Computed values

rev-vdW-DF2 predicts that N$_{2}$* → 2 N* on Al/Ru-terminated RuAl(110) has a r‡(N–N), breaking bond of 1.74 Å, an abs(ν$_{imag}$) at the TS, rigid slab of 520 cm⁻¹, a q$_{ads}$(TS), net Bader charge of -1.95 e and a ZPVE correction to the forward barrier height of -0.08 eV.